{"formula": "HfTe2Cl2", "sg": "C2/m", "xc": "LDA", "near-Fermi-level density of states (DOS, window half-width ≈ 0.4 eV) [states/eV per atom]": 0.189}